Computed values

Cu2GaAlS4 in I-4 by HSE06 hybrid DFT -> net moment 0.00 μB/atom
Ba2Sr2As2O in I4/mmm by r2SCAN meta-GGA -> net moment 0.00 μB/atom